Simulation summary

[PBE+D3(BJ)] Nb1 S5 Se3 W3 (Pm, no. 6), +2.25% biaxial strain in the (001) plane: longest Nb–X distance (X = first-shell neighbor) = 2.573 Å, ε_⊥ (normal to the (001) plane) = -0.725 %
[r²SCAN+D3(BJ)] Nb1 S4 Te4 W3 (Pm, no. 6), -2.4% biaxial strain in the (010) plane: longest Nb–X distance (X = first-shell neighbor) = 2.412 Å, ε_⊥ (normal to the (010) plane) = 1.003 %
[DFT-PBE] TaNbP2 (Imm2), -1% uniaxial strain along [100]: longest Nb–X distance (X = first-shell neighbor) = 2.540 Å, mean transverse normal strain = 0.339 %
[DFT-PBEsol] C4 Nb1 Ta3 (Cmmm, no. 65), +2% biaxial strain in the (001) plane: longest Nb–X distance (X = first-shell neighbor) = 2.274 Å, ε_⊥ (normal to the (001) plane) = -1.257 %